First-principles data

compound; case; method; remark; Ga 2p3/2 BE (vs. E_vac of the adsorbate-free surface, one-point calibration to experiment) [eV]
bare GaN(10-10); "surface Ga atom (bonded to 3 N, and to Cl of the adsorbate; level with the adsorbate-free surface's top heavy atom) beside reacted AlCl3 (split into AlCl2 (on Ga and N) and Cl (on Ga)), coverage 1.01 per nm²"; r²SCAN ΔSCF on r²SCAN+rVV10 geometries; "its lab check passed, but had no case like this; its calibration, in a metal, may not carry over; other products may be lower"; 1122.14